Q: What does PBEsol on HSE06 geometries give for Hf on Si's site next to Zr on Si's site in α-quartz SiO2 (space group P3221) (charge -1, spin 1/2, about C1 symmetry, nucleus: O with 2 Si at 1.61 to 1.62 Å, 3.58 Å from the atom with the most spin) (remark: a lower, rearranged state exists)?
A: The isotropic ¹⁷O hyperfine coupling a is -18.3 MHz, the axial ¹⁷O hyperfine coupling b (A∥ = a + 2b) is -0.94 MHz, the quadrupole coupling eQVzz/h of ¹⁷O is -4.99 MHz and the net spin on the atom (in its Voronoi cell) is 0.030 electrons.